| compound | symmetry | case | theory | remark | result |
|---|---|---|---|---|---|
| In2B2N3As | Pmm2 | - | r2SCAN+rVV10 | - | average DOS within approximately ±0.2 eV of the Fermi level 0.177 states/eV per atom |
| Y2PdInSn4 | P4/mmm | - | PBE+SOC | - | average DOS within approximately ±0.2 eV of the Fermi level 0.478 states/eV per atom |
| Ni4AuCuSn2 | R-3m | +4.5% (0001) biaxial strain, out-of-plane dimension fixed | DFT (PBEsol) | - | average DOS within approximately ±0.2 eV of the Fermi level 0.587 states/eV per atom; total energy per atom referenced to zero strain 59.00 meV/atom; average of the two in-plane principal stresses (tension taken as positive) 13.82 GPa |
| Li2AgBi | F-43m | - | DFT (PBEsol) | doubtful | average DOS within approximately ±0.2 eV of the Fermi level 0.066 states/eV per atom |